Calculated properties

When Al3 Ni1 Rh4 [#123] is calculated with r2SCAN, the plasma frequency is 3.90 eV, the rms Fermi velocity is 5.85 ×10⁵ m/s, the resistivity times mean free path is 21.7 ×10⁻¹⁶ Ω m², the lowest plasma frequency is 3.46 eV, the highest plasma frequency is 4.11 eV and the resistivity times mean free path along best axis is 18.3 ×10⁻¹⁶ Ω m².
We ran r2SCAN on Ag2 Eu1 F2 S2 Sr1 [#99] and found that its plasma frequency is 0.86 eV, its rms Fermi velocity is 1.33 ×10⁵ m/s, its resistivity times mean free path is 193 ×10⁻¹⁶ Ω m², its lowest plasma frequency is 0.65 eV, its highest plasma frequency is 0.94 eV and its resistivity times mean free path along best axis is 157 ×10⁻¹⁶ Ω m².
When Hf4Ge2CN [P-3m1] is calculated with r2SCAN, the plasma frequency is 5.45 eV, the rms Fermi velocity is 7.07 ×10⁵ m/s, the resistivity times mean free path is 12.3 ×10⁻¹⁶ Ω m², the lowest plasma frequency is 3.96 eV, the highest plasma frequency is 6.05 eV and the resistivity times mean free path along best axis is 10.4 ×10⁻¹⁶ Ω m².
When AgInSn2 [R3m] is calculated with r2SCAN, the plasma frequency is 7.27 eV, the rms Fermi velocity is 10.7 ×10⁵ m/s, the resistivity times mean free path is 10.5 ×10⁻¹⁶ Ω m², the lowest plasma frequency is 6.68 eV, the highest plasma frequency is 8.31 eV and the resistivity times mean free path along best axis is 8.16 ×10⁻¹⁶ Ω m².
We ran r2SCAN on Mg2 Rh1 Te1 [#63] and found that its plasma frequency is 3.85 eV, its rms Fermi velocity is 6.82 ×10⁵ m/s, its resistivity times mean free path is 23.7 ×10⁻¹⁶ Ω m², its lowest plasma frequency is 2.88 eV, its highest plasma frequency is 5.26 eV and its resistivity times mean free path along best axis is 14.2 ×10⁻¹⁶ Ω m².
We ran r2SCAN on Ni4 Pd2 Pt3 [#12] and found that its plasma frequency is 4.77 eV, its rms Fermi velocity is 3.19 ×10⁵ m/s, its resistivity times mean free path is 9.09 ×10⁻¹⁶ Ω m², its lowest plasma frequency is 4.46 eV, its highest plasma frequency is 4.97 eV and its resistivity times mean free path along best axis is 8.76 ×10⁻¹⁶ Ω m².
When B5 Y2 [#14] is calculated with r2SCAN, the plasma frequency is 2.17 eV, the rms Fermi velocity is 3.52 ×10⁵ m/s, the resistivity times mean free path is 39.4 ×10⁻¹⁶ Ω m², the lowest plasma frequency is 1.98 eV, the highest plasma frequency is 2.27 eV and the resistivity times mean free path along best axis is 35.4 ×10⁻¹⁶ Ω m².
We ran r2SCAN on Fe8 Ti3 V1 [#160] and found that its plasma frequency is 3.25 eV, its rms Fermi velocity is 2.33 ×10⁵ m/s, its resistivity times mean free path is 13.3 ×10⁻¹⁶ Ω m², its lowest plasma frequency is 3.24 eV, its highest plasma frequency is 3.25 eV and its resistivity times mean free path along best axis is 13.3 ×10⁻¹⁶ Ω m².
When Ge4 La3 Pd2 [#12] is calculated with r2SCAN, the plasma frequency is 2.55 eV, the rms Fermi velocity is 3.36 ×10⁵ m/s, the resistivity times mean free path is 28.5 ×10⁻¹⁶ Ω m², the lowest plasma frequency is 1.93 eV, the highest plasma frequency is 2.87 eV and the resistivity times mean free path along best axis is 23.0 ×10⁻¹⁶ Ω m².
We ran r2SCAN on Pd9 Ti1 Y2 [#123] and found that its plasma frequency is 3.78 eV, its rms Fermi velocity is 5.35 ×10⁵ m/s, its resistivity times mean free path is 20.4 ×10⁻¹⁶ Ω m², its lowest plasma frequency is 3.77 eV, its highest plasma frequency is 3.79 eV and its resistivity times mean free path along best axis is 19.8 ×10⁻¹⁶ Ω m².
When C1 Sb1 Ta3 [#63] is calculated with r2SCAN, the plasma frequency is 3.69 eV, the rms Fermi velocity is 4.55 ×10⁵ m/s, the resistivity times mean free path is 17.2 ×10⁻¹⁶ Ω m², the lowest plasma frequency is 3.03 eV, the highest plasma frequency is 4.11 eV and the resistivity times mean free path along best axis is 14.4 ×10⁻¹⁶ Ω m².
When La2Ag3Ga4Al [P-4m2] is calculated with r2SCAN, the plasma frequency is 4.61 eV, the rms Fermi velocity is 6.58 ×10⁵ m/s, the resistivity times mean free path is 16.3 ×10⁻¹⁶ Ω m², the lowest plasma frequency is 3.53 eV, the highest plasma frequency is 5.06 eV and the resistivity times mean free path along best axis is 13.6 ×10⁻¹⁶ Ω m².
We ran r2SCAN on SrAu3Al2 [Cmcm] and found that its plasma frequency is 3.94 eV, its rms Fermi velocity is 5.61 ×10⁵ m/s, its resistivity times mean free path is 19.5 ×10⁻¹⁶ Ω m², its lowest plasma frequency is 3.51 eV, its highest plasma frequency is 4.39 eV and its resistivity times mean free path along best axis is 16.5 ×10⁻¹⁶ Ω m².
When Zr3Pd [Cmcm] is calculated with r2SCAN, the plasma frequency is 2.53 eV, the rms Fermi velocity is 2.22 ×10⁵ m/s, the resistivity times mean free path is 19.1 ×10⁻¹⁶ Ω m², the lowest plasma frequency is 2.13 eV, the highest plasma frequency is 2.87 eV and the resistivity times mean free path along best axis is 15.1 ×10⁻¹⁶ Ω m².
We ran r2SCAN on Sc2ZrAs [Cmcm] and found that its plasma frequency is 2.56 eV, its rms Fermi velocity is 2.33 ×10⁵ m/s, its resistivity times mean free path is 18.8 ×10⁻¹⁶ Ω m², its lowest plasma frequency is 2.11 eV, its highest plasma frequency is 2.85 eV and its resistivity times mean free path along best axis is 15.0 ×10⁻¹⁶ Ω m².
We ran r2SCAN on Ca1 Cd4 [#71] and found that its plasma frequency is 5.77 eV, its rms Fermi velocity is 9.25 ×10⁵ m/s, its resistivity times mean free path is 14.3 ×10⁻¹⁶ Ω m², its lowest plasma frequency is 4.75 eV, its highest plasma frequency is 6.23 eV and its resistivity times mean free path along best axis is 11.7 ×10⁻¹⁶ Ω m².